DFT results

hydroxyl-terminated alpha-Al2O3(1-102) with 4.1 terminal and 4.1 bridging OH groups per square nanometer, surface Al atom (bonded to 5 O, and to S of the adsorbate; 1.6 Å below the adsorbate-free surface's top heavy atom) beside intact adsorbed EtSH, coverage 0.82 per nm² by PBEsol ΔSCF on r2SCAN+rVV10 geometries (remark: its lab check passed, but had no case like this; its calibration, in a metal, may not carry over; at best metastable, as a reacted form is lower) → BE(Al 2p3/2) relative to E_vac of the surface prior to adsorption (single-line experimental calibration) 78.77 eV